Task: estimate the ωB97M-V//ωB97X-D3(BJ) result for the gas-phase oxidative addition Cu(hfac) + CH3OH → CuH(CH3O)(hfac) (hfac: hexafluoroacetylacetonate) (remark: this method missed its lab check on activation energies; the saddle lies below the product).
Answer: enthalpy of the singlet transition state relative to the separated reactants at 298 K 124.3 kJ/mol

Task: estimate the PBE0-D3(BJ)//ωB97X-D3(BJ) result for the oxidative addition MoCl4(g) + Cl2(g) → MoCl6(g) (remark: the same calculation in ωB97M-V missed its lab check on activation energies).
Answer: ΔH‡ (298 K, triplet path, vs. separated reactants) 63.3 kJ/mol

Task: estimate the r2SCAN-D4//ωB97X-D3(BJ) result for the oxidative addition Ir(acac)(cod)(g) + SiH2Cl2(g) → IrH(SiHCl2)(acac)(cod)(g) (acac: acetylacetonate, cod: 1,5-cyclooctadiene) (remark: the same calculation in ωB97M-V missed its lab check on activation energies).
Answer: enthalpy of the singlet transition state relative to the separated reactants at 298 K 0.5 kJ/mol

Q: What does CCSD(T)//ωB97X-D3(BJ) give for the ligand redistribution RhCl3(g) + SiH2I2(g) → RhCl2I(g) + SiH2ClI(g) (remark: not checked against measurements; a ground state's spin is unsure; a lower saddle may exist; its basis overbinds saddles with such heavy atoms, so the barrier is probably too low)?
A: The ΔH‡ (298 K, triplet path, vs. separated reactants) is -41.7 kJ/mol.

Q: What does ωB97M-V//ωB97X-D3(BJ) give for the protonolysis reaction RhCl3(g) + PH3(g) → Rh(PH2)Cl2(g) + HCl(g) (remark: this method missed its lab check on activation energies; the saddle lies below the separated products; a ground state's spin is unsure)?
A: The enthalpy of the singlet transition state relative to the separated reactants at 298 K is -81.8 kJ/mol.

Q: What does PW6B95-D3(BJ)//ωB97X-D3(BJ) give for the formation of Ta(CH3)3Cl and CH3Cl from Ta(CH3)3Cl2 and CH3 via gas-phase abstraction (remark: the same calculation in ωB97M-V missed its lab check on activation energies; the saddle lies below the separated products; strong spin-orbit coupling is left out)?
A: The activation enthalpy at 298 K relative to the separated reactants on the doublet surface is 68.7 kJ/mol.

Task: estimate the r2SCAN-D4//ωB97X-D3(BJ) result for the gas-phase ligand exchange NbH3Cp2 + AlCl3 → NbH2Cp2Cl + AlHCl2 (remark: not checked against measurements; the saddle lies below the separated products).
Answer: enthalpy of the singlet transition state relative to the separated reactants at 298 K -3.6 kJ/mol

Task: estimate the r2SCAN-D4//ωB97X-D3(BJ) result for the gas-phase abstraction W((CH3)3CN)2(N(CH3)2)2 + H → W(CH3C(CH2)(CH3)N)((CH3)3CN)(N(CH3)2)2 + H2 (remark: the same calculation in ωB97M-V missed its lab check on activation energies).
Answer: activation enthalpy at 298 K relative to the separated reactants on the doublet surface 9.0 kJ/mol

Task: estimate the r2SCAN-D4//ωB97X-D3(BJ) result for the gas-phase oxidative addition Ir(CH2CHCH2)(CO)2 + CH3OH → IrH(CH2CHCH2)(CH3O)(CO)2 (remark: the same calculation in ωB97M-V missed its lab check on activation energies).
Answer: enthalpy of the singlet transition state relative to the separated reactants at 298 K 108.0 kJ/mol

Q: What does PBE0-D3(BJ)//ωB97X-D3(BJ) give for the gas-phase silylation reaction Sn(N(CH3)2)4 + SiH4 → Sn(N(CH3)2)3(SiH3) + HN(CH3)2 (remark: not checked against measurements)?
A: The enthalpy of the singlet transition state relative to the separated reactants at 298 K is 89.5 kJ/mol.

Q: What does ωB97M-V//ωB97X-D3(BJ) give for the gas-phase protolysis TaCl5 + CH3SH → Ta(CH3S)Cl4 + HCl (remark: this method missed its lab check on activation energies)?
A: The enthalpy of the singlet transition state relative to the separated reactants at 298 K is 21.5 kJ/mol.

Q: What does PBE0-D3(BJ)//ωB97X-D3(BJ) (ωB97X-V for some structures) give for Ni(tmeda)Cl2 + NH2 → Ni(CH3N(CH2)CH2CH2N(CH3)CH3)Cl2 + NH3 in the gas phase (tmeda: tetramethylethylenediamine) (remark: the same calculation in ωB97M-V missed its lab check on activation energies; spin-contaminated)?
A: The activation enthalpy at 298 K relative to the separated reactants on the doublet surface is 26.3 kJ/mol.

Task: estimate the ωB97M-V//ωB97X-D3(BJ) result for the gas-phase oxidative addition RhCp(CO) + HF → RhHCpF(CO) (remark: this method missed its lab check on activation energies).
Answer: enthalpy of the singlet transition state relative to the separated reactants at 298 K 9.6 kJ/mol

Task: estimate the PW6B95-D3(BJ)//ωB97X-D3(BJ) result for gas-phase protolytic ligand exchange between Ti(CH3)Cl3 and (CH3)3CNH2 forming Ti((CH3)3CNH)(CH3)Cl2 and HCl (remark: the same calculation in ωB97M-V missed its lab check on activation energies; the saddle lies below the separated products).
Answer: enthalpy of the singlet transition state relative to the separated reactants at 298 K 55.7 kJ/mol

Q: What does ωB97M-V//ωB97X-D3(BJ) give for the gas-phase ligand exchange TaH2(CH3O)3 + AlH3 → TaH3(CH3O)2 + AlH2(CH3O) (remark: not checked against measurements; the saddle lies below the separated products)?
A: The enthalpy of the singlet transition state relative to the separated reactants at 298 K is -109.7 kJ/mol.

Task: estimate the CCSD(T)//ωB97X-D3(BJ) result for the SiH3N(CH2)(CH3) + OH abstraction channel of the gas-phase O + SiH3N(CH3)2 reaction (remark: the same calculation in ωB97M-V missed its lab check on activation energies).
Answer: ΔH‡ (298 K, triplet path, vs. separated reactants) 10.1 kJ/mol

Q: What does PBE0-D3(BJ)//ωB97X-D3(BJ) give for the gas-phase protolysis Hf(N(CH3)2)4 + CH3CH(CH3)OH → Hf(CH3CH(CH3)O)(N(CH3)2)3 + HN(CH3)2 (remark: the same calculation in ωB97M-V missed its lab check on activation energies)?
A: The enthalpy of the singlet transition state relative to the separated reactants at 298 K is -48.9 kJ/mol.

Task: estimate the PBE0-D3(BJ)//ωB97X-D3(BJ) result for the protonolysis reaction Al(CH3)2(NH2)(g) + NH3(g) → Al(CH3)(NH2)2(g) + CH4(g) (remark: the same calculation in ωB97M-V missed its lab check on activation energies).
Answer: enthalpy of the singlet transition state relative to the separated reactants at 298 K 24.9 kJ/mol

Q: What does CCSD(T)//ωB97X-D3(BJ) give for the protonolysis reaction SiH3N(CH3)2(g) + H2O2(g) → SiH3OOH(g) + HN(CH3)2(g) (remark: the same calculation in ωB97M-V missed its lab check on activation energies)?
A: The enthalpy of the singlet transition state relative to the separated reactants at 298 K is 44.1 kJ/mol.

Q: What does PW6B95-D3(BJ)//ωB97X-D3(BJ) give for the protonolysis reaction HfCl4(g) + PH3(g) → Hf(PH2)Cl3(g) + HCl(g) (remark: the same calculation in ωB97M-V missed its lab check on activation energies)?
A: The enthalpy of the singlet transition state relative to the separated reactants at 298 K is 142.9 kJ/mol.

Task: estimate the CCSD(T)//ωB97X-D3(BJ) result for the gas-phase protolysis Ga(CH3)(OH)2 + H2O → Ga(OH)3 + CH4 (remark: the same calculation in ωB97M-V missed its lab check on activation energies; its basis overbinds saddles with such heavy atoms, so the barrier is probably too low).
Answer: enthalpy of the singlet transition state relative to the separated reactants at 298 K 73.2 kJ/mol

Task: estimate the PW6B95-D3(BJ)//ωB97X-D3(BJ) result for the gas-phase protolysis SiH2F2 + H2 → SiH3F + HF (remark: the same calculation in ωB97M-V missed its lab check on activation energies).
Answer: enthalpy of the singlet transition state relative to the separated reactants at 298 K 239.6 kJ/mol

Task: estimate the PBE0-D3(BJ)//ωB97X-D3(BJ) result for Cu(Me-amd) + OH → Cu(CH3NC(CH2)NCH3) + H2O in the gas phase (Me-amd: N,N'-dimethylacetamidinate) (remark: the same calculation in ωB97M-V missed its lab check on activation energies).
Answer: activation enthalpy at 298 K relative to the separated reactants on the doublet surface -78.9 kJ/mol

Task: estimate the PW6B95-D3(BJ)//ωB97X-D3(BJ) result for the gas-phase reaction Ni(tmeda)Cl2 + SiH(CH3)3 → NiH(tmeda)Cl + SiCl(CH3)3 (tmeda: tetramethylethylenediamine) (remark: not checked against measurements).
Answer: ΔH‡ (298 K, triplet path, vs. separated reactants) 75.2 kJ/mol